At the r²SCAN with a full core hole level, an O atom (neighbours Ga at 1.88 Å (which has 4 O), Ga at 1.90 Å (4 O), Zn at 1.98 Å (4 O)) in low-density a-InGaZnO4 (ρ = 5.24 g/cm³) (pristine structure from quench run 2, 1 eV line broadening, absolute energy scale set by the measured peak of ZnO) (remark: not checked against measurements; a learned potential made the glass) shows an O K-edge XAS peak cross-section (1st of 3 peaks) of 1.02 Mb, an O K-edge XAS peak cross-section (peak 2 of 3) of 0.94 Mb and an O K-edge absorption cross section at the 3rd of 3 peaks of 0.36 Mb.